| Crystal | Symmetry | Case | Functional | Remark | Work function φ [eV] |
|---|---|---|---|---|---|
| Ru-Fe-Ir compound RuFeIr3 | - | (001) film, ~10 Å thick, indexed on the ordered crystal's axes, outermost Ir replaced by Co | PBEsol | - | 4.91 |
| Y-Au-Bi compound Y2Au2Bi | P4/mbm, tetragonal | (100) surface plane, 11.8 Å thick film | HSE12 | - | 3.62 |
| Ir-Ni compound IrNi3 | P4/mmm, tetragonal | (110) surface plane, 7.3 Å thick film | r²SCAN+rVV10 | - | 5.12 |
| Sr-Cu compound Sr2Cu | I4/mcm, tetragonal | (100) surface plane, 11.4 Å thick film | r²SCAN+D4+SOC | doubtful: the cells may differ in a second way, such as a distortion that only some of them made, so their differences needn't come from the stated change | 2.45 |